Calculated properties

| formula | space group | method | result |
|---|---|---|---|
| CeTeH | P63/mmc | MACE-MPA-0 (machine-learned potential) | polycrystalline shear modulus in the Voigt-Reuss-Hill approximation 45.58 GPa; Young's modulus (Voigt–Reuss–Hill average) 107.9 GPa; C11 115.2 GPa; C12 26.15 GPa; C13 32.63 GPa; C33 98.36 GPa |
| Li2In2STe3 | C2 | MACE-MPA-0 (machine-learned potential) | polycrystalline shear modulus in the Voigt-Reuss-Hill approximation 13.28 GPa; Young's modulus (Voigt–Reuss–Hill average) 34.35 GPa; ν_VRH 0.293; longitudinal sound velocity v_l (polycrystalline) 3.192 km s⁻¹; polycrystalline shear wave velocity 1.727 km s⁻¹; θ_D from the mean sound velocity 183.3 K |
| AgCdInS3 | Cm | PET-OMat-S (machine-learned potential) | polycrystalline shear modulus in the Voigt-Reuss-Hill approximation 15.85 GPa; Young's modulus (Voigt–Reuss–Hill average) 43.13 GPa; ν_VRH 0.360; longitudinal sound velocity v_l (polycrystalline) 3.942 km s⁻¹; polycrystalline shear wave velocity 1.844 km s⁻¹; θ_D from the mean sound velocity 209.7 K |
| PdAgN2 | R-3m | MACE-MPA-0 (machine-learned potential) | polycrystalline shear modulus in the Voigt-Reuss-Hill approximation 42.63 GPa; Young's modulus (Voigt–Reuss–Hill average) 115.7 GPa; C11 169.4 GPa; C12 81.85 GPa; C13 118.7 GPa; C33 317.8 GPa |